First-principles data

LAK gives N-for-O substitution in a monoclinic HfO2(010) stack with TiN(001) electrodes on both sides (interface 1, m-HfO2 side, 4.3 Å from the electrode's surface plane, site bonded to 3 Hf, 9.4×10¹³ /cm²) (remark: one site in one model; includes another atom's leaving its site; includes a wider rearrangement of the stack; not checked against measurements) a formation energy at the metal gate Fermi level, chemical potentials from N2 and O2 molecules of 1.84 eV.